DFT results

DFT (PBEsol) predicts that Mg4S4SeTeZn2 (space group Cm) has an avg. distance from Se to its 4 NNs of 2.524 angstrom and an avg. distance from Te to its 4 NNs of 2.680 angstrom.
hybrid DFT (HSE06) predicts that MgCuZn2Se4 (space group I-42m) has a theoretical electronic band gap of 0.00 eV.
DFT (LDA) gives the (10-10) facet of Fe-Co-Ga compound Fe2Co3Ga (space group P-3m1) (t_film = 3.4 Å) an average DOS within approximately ±0.2 eV of the Fermi level of 1.130 states/eV per atom, a spin polarization around the Fermi energy of -55.50 % and a largest local magnetic moment (spin contribution) of 2.898 μ_B.
r²SCAN+rVV10 gives BrRhTe (space group P3m1) a theoretical largest energy gap near the Fermi level of 0.978 eV and a theoretical highest occupied to lowest unoccupied eigenvalue gap of 0.978 eV.